Computed values

Compound	Symmetry	Method	Result
CaMnSnBr6	P-31c, No. 163	r2SCAN+U+rVV10	bromine 4p band centre (filled states only, valence band top at zero) -2.21 eV
KHS4	P-1, No. 2	r2SCAN+rVV10	Bader volume averaged over K sites 21.2 Å³; Bader volume averaged over H sites 5.8 Å³; Bader volume averaged over S sites 30.0 Å³
AgSbO3	C2/m	DFT (r2SCAN)	electron effective mass m* 0.29 mₑ
Nb4W5	I4/mmm, No. 139	DFT (r2SCAN)	L* (CIELAB colour) 80; a* value 2; yellowness (b*) 2; CIELAB chroma C* 3